First-principles data

amorphous In-Ga-O with In:Ga = 2:1, O atom (neighbours In at 2.16 Å (which has 5 O), In at 2.21 Å (6 O), In at 2.22 Å (6 O), In at 2.31 Å (5 O)), no defects, quench #3, broadening = 1 eV, energy calibrated to expt. ZnO peak / r2SCAN with a full core hole (remark: not checked against measurements; a learned potential made the glass) / peak cross-section of the O K-edge absorption (1st of 3 peaks) 1.51 Mb / peak cross-section of the O K-edge absorption (2nd of 3 peaks) 0.72 Mb / peak cross-section of the O K-edge absorption (3rd of 3 peaks) 0.34 Mb
low-density non-crystalline InGaZnO₄ (mass density 5.53 g/cm³), O atom (of a hydroxyl; neighbours Zn at 2.05 Å (which has 5 O), In at 2.22 Å (6 O), In at 2.25 Å (6 O); H at 0.967 Å; 0.97 Å from the defect) at interstitial H (charge +1; as a hydroxyl; nearest metals Zn at 2.6 Å, In at 2.7 Å, In at 2.8 Å, Ga at 3.2 Å and Ga at 3.2 Å), 1 eV broadening applied, energy calibrant: measured ZnO peak / LAK with a full core hole on r2SCAN geometries (remark: not checked against measurements; a learned potential made the glass; includes a lasting rearrangement of the glass) / peak cross-section of the O K-edge absorption (1st of 4 peaks) 1.18 Mb / peak cross-section of the O K-edge absorption (2nd of 4 peaks) 0.99 Mb / peak cross-section of the O K-edge absorption (3rd of 4 peaks) 0.99 Mb / peak cross-section of the O K-edge absorption (4th of 4 peaks) 0.45 Mb
amorphous Ga-Zn-O with Ga:Zn = 1:5, O atom (neighbours Zn at 1.96 Å (which has 4 O), Zn at 1.99 Å (3 O), Zn at 2.06 Å (4 O), Zn at 2.10 Å (5 O); 2.49 Å from the defect) at an O vacancy (charge 0; the missing O was bonded to 1 Ga and 2 Zn; nearest metals Zn at 1.6 Å, Zn at 1.6 Å, Ga at 1.6 Å, Zn at 3.2 Å and Zn at 3.4 Å), 1 eV broadening applied, energy calibrant: measured ZnO peak / r2SCAN with half a core hole (remark: not checked against measurements; a learned potential made the glass) / peak cross-section of the O K-edge absorption (1st of 3 peaks) 1.21 Mb / peak cross-section of the O K-edge absorption (2nd of 3 peaks) 0.69 Mb / peak cross-section of the O K-edge absorption (3rd of 3 peaks) 0.76 Mb
amorphous In-Zn-O with In:Zn = 5:1, O atom (neighbours In at 2.09 Å (which has 4 O), In at 2.13 Å (4 O), In at 2.26 Å (6 O), In at 2.34 Å (6 O); 2.61 Å from the defect) at an O vacancy (charge +2; the missing O was bonded to 3 In and 1 Zn; nearest metals Zn at 2.5 Å, In at 2.6 Å, In at 2.7 Å, In at 2.7 Å and In at 3.0 Å), 1 eV broadening applied, energy calibrant: measured ZnO peak / LAK with a full core hole on r2SCAN geometries (remark: not checked against measurements; a learned potential made the glass) / peak cross-section of the O K-edge absorption (1st of 2 peaks) 1.02 Mb / peak cross-section of the O K-edge absorption (2nd of 2 peaks) 0.75 Mb
a-InGaZnO (In:Ga:Zn = 1:3:6), O atom (neighbours Ga at 1.92 Å (which has 4 O), Ga at 2.00 Å (4 O), Zn at 2.06 Å (4 O), Zn at 2.26 Å (4 O); 2.39 Å from the defect) at an O vacancy (charge +2; the missing O was bonded to 1 Ga and 3 Zn; nearest metals Ga at 2.0 Å, Zn at 2.1 Å, Zn at 2.7 Å, Zn at 2.8 Å and Ga at 3.4 Å), 1 eV broadening applied, energy calibrant: measured ZnO peak / r2SCAN with a full core hole (remark: not checked against measurements; a learned potential made the glass) / peak cross-section of the O K-edge absorption (1st of 2 peaks) 1.39 Mb / peak cross-section of the O K-edge absorption (2nd of 2 peaks) 0.38 Mb
amorphous In-Ga-O with In:Ga = 1:5, O atom (neighbours Ga at 1.86 Å (which has 4 O), Ga at 1.93 Å (4 O), Ga at 1.94 Å (4 O); 2.1 Å from the defect) at an O vacancy (charge +2; the missing O was bonded to 3 Ga; nearest metals Ga at 2.0 Å, Ga at 2.2 Å, Ga at 2.3 Å, Ga at 3.2 Å and Ga at 3.9 Å), 1 eV broadening applied, energy calibrant: measured ZnO peak / LAK with a full core hole on r2SCAN geometries (remark: not checked against measurements; a learned potential made the glass) / peak cross-section of the O K-edge absorption (1st of 3 peaks) 1.08 Mb / peak cross-section of the O K-edge absorption (2nd of 3 peaks) 0.90 Mb / peak cross-section of the O K-edge absorption (3rd of 3 peaks) 0.39 Mb
amorphous Ga-Zn-O with Ga:Zn = 1:2, O atom (of a hydroxyl; neighbours Ga at 1.92 Å (which has 4 O), Zn at 2.01 Å (4 O), Zn at 2.28 Å (5 O); H at 1.025 Å; 1.02 Å from the defect) at interstitial H (charge +1; as a hydroxyl; nearest metals Ga at 2.2 Å, Ga at 2.4 Å, Zn at 2.5 Å, Zn at 2.7 Å and Zn at 2.9 Å), 1 eV broadening applied, energy calibrant: measured ZnO peak / LAK with a full core hole on r2SCAN geometries (remark: not checked against measurements; a learned potential made the glass) / peak cross-section of the O K-edge absorption (the only peak) 1.30 Mb
amorphous In-Ga-Zn oxide (In:Ga:Zn = 3:2:1), O atom (of a hydroxyl; neighbours In at 2.26 Å (which has 6 O), In at 2.28 Å (7 O), In at 2.39 Å (6 O), In at 2.54 Å (6 O); H at 0.981 Å; 0.98 Å from the defect) at interstitial H (charge +1; as a hydroxyl; nearest metals In at 2.6 Å, In at 2.7 Å, In at 2.7 Å, Ga at 2.8 Å and In at 3.0 Å), 1 eV broadening, energy scale calibrated to ZnO's measured peak / LAK with a full core hole on r2SCAN geometries (remark: not checked against measurements; a learned potential made the glass) / peak cross-section of the O K-edge absorption (1st of 2 peaks) 1.25 Mb / peak cross-section of the O K-edge absorption (2nd of 2 peaks) 0.91 Mb
amorphous In-Ga-Zn oxide (In:Ga:Zn = 1:3:2), O atom (neighbours Ga at 1.84 Å (which has 4 O), Ga at 1.88 Å (5 O), In at 2.17 Å (5 O)), defect-free, quenched sample 7, 1 eV broadening, energy scale calibrated to ZnO's measured peak / r2SCAN with half a core hole (remark: not checked against measurements; a learned potential made the glass) / peak cross-section of the O K-edge absorption (1st of 4 peaks) 0.99 Mb / peak cross-section of the O K-edge absorption (2nd of 4 peaks) 1.29 Mb / peak cross-section of the O K-edge absorption (3rd of 4 peaks) 0.84 Mb / peak cross-section of the O K-edge absorption (4th of 4 peaks) 0.44 Mb
amorphous In-Zn-O with In:Zn = 2:1, O atom (neighbours In at 2.07 Å (which has 4 O), In at 2.15 Å (6 O), In at 2.24 Å (6 O), In at 2.30 Å (6 O)), no defects, quench #3, broadening = 1 eV, energy calibrated to expt. ZnO peak / r2SCAN with half a core hole (remark: not checked against measurements; a learned potential made the glass) / peak cross-section of the O K-edge absorption (1st of 3 peaks) 1.43 Mb / peak cross-section of the O K-edge absorption (2nd of 3 peaks) 0.79 Mb / peak cross-section of the O K-edge absorption (3rd of 3 peaks) 0.70 Mb